rev-vdW-DF2 run on Co(acac)3 on clean Cu(111), undissociated, 0.67 molecules/nm² (remark: partly dissociated, with a bond stretched by over 18%) finished: shortest bond from adsorbate Co to surface Cu = 2.57 Å